Compound  Space group  Method  States at the Fermi level [per eV per atom]
Sr3Ni3Ga8  Immm, orthorhombic  r²SCAN  0.28
Na2PaIrO6  C2/m, monoclinic  r²SCAN  0.29
Sc2Hf4C3S3  C2/c, monoclinic  r²SCAN  0.36
LaPd2Ag  R-3m, rhombohedral  r²SCAN  0.43
Sc3SiC  Pm-3m, cubic  r²SCAN  0.47
SrCo3Ga2  P6/mmm  r²SCAN  0.61
PaCo5P2  Immm  r²SCAN  0.48
Ta4InSiC2  P-6m2, hexagonal  r²SCAN  0.34
ordered SrPt2Sn1.5Ge0.5  P-4m2, tetragonal  r²SCAN  0.43
TaIr2Ge2  Pnnm, orthorhombic  r²SCAN  0.40
Sr3Ga2Al2  C2/m, monoclinic  r²SCAN  0.47
RbTl2CuBr5  I4cm, tetragonal  r2SCAN+U+rVV10  0.35
MgPd6Au5  Cmmm, orthorhombic  r²SCAN  0.28
Sc3ZrRh  C2/m, monoclinic  r²SCAN  0.94
Ba2Ag3AuSb4  P-4m2, tetragonal  r2SCAN+rVV10  0.34
MgPtSn2  Cmcm, orthorhombic  r²SCAN  0.29
Ta2V3Ge  P63/mmc  r²SCAN  1.14
Ta3V3Ir2  Pmm2, orthorhombic  r²SCAN  0.47
CaIrPtGa2  P4/nmm, tetragonal  r²SCAN  0.35
ScZrZn2Ga2  P-3m1, trigonal  r²SCAN  0.39
SrY2Ir9  R-3m  r²SCAN  0.92
La4SbSe3  Cmmm, orthorhombic  r2SCAN+rVV10  0.49
ZrCo5B2  Immm  r²SCAN  0.59
LaIrAl  Pnma, orthorhombic  r²SCAN  0.61
La5Zn2In5  C2/m, monoclinic  r²SCAN  0.45
Ba4BiI3  P2/c  r2SCAN+rVV10  0.48
TiCoIr2  P4/mmm  r²SCAN  0.73
Sc4Mg  I4/mmm, tetragonal  r²SCAN  0.64
Sc2AgGa  Fm-3m, cubic  r²SCAN  0.55
ordered ScIn0.25Ga0.75  Pmm2, orthorhombic  r²SCAN  0.73
YMn2Si3  Cmcm  r²SCAN  0.33
TaW3  R-3m, rhombohedral  r²SCAN  0.32